conversion of adsorbed 1,3-cyclohexadiene into cyclo[CH₂CHCHCHCHCH]* and H* on Mo(110) precovered with 5.3 I/nm², 1.12 nm² cell, chd: 1,3-cyclohexadiene | RPBE//rev-vdW-DF2 (remark: the layer rearranges into a higher form than its reference, and a lower one may exist) | transition-state energy relative to that on the clean surface, both referenced to the gas phase 2.80 eV
the reaction N2O* → NO* + N* on Rh(111) precovered with 1.3 hfac per nm², 1.57 nm² cell, hfac: hexafluoroacetylacetonate | rev-vdW-DF2 (remark: this method missed its lab check on clean surfaces' barriers; the clean surface's cell may differ in width) | transition-state energy relative to that on the clean surface, both referenced to the gas phase 0.10 eV
surface reaction H₂O_ads → OH_ads + H_ads on Ru(0001) with 5.9 × 10¹⁴ cm⁻² of preadsorbed C₂H₅, supercell area of 1.02 nm² | optB88-vdW//rev-vdW-DF2 (remark: the same calculation in rev-vdW-DF2 missed its lab check on clean surfaces' barriers; it binds differently on the clean surface) | transition-state energy relative to that on the clean surface, both referenced to the gas phase 0.23 eV
the reaction SiH(CH3)3* → Si(CH3)3* + H* on Ir(111) precovered with 1.9 hfac per nm², 1.61 nm² cell, hfac: hexafluoroacetylacetonate | r2SCAN+rVV10//rev-vdW-DF2 (remark: the same calculation in rev-vdW-DF2 missed its lab check on clean surfaces' barriers; the clean surface's value is doubtful; the clean surface's cell may differ in width; the top lies below the separated reactants or products) | transition-state energy relative to that on the clean surface, both referenced to the gas phase -0.77 eV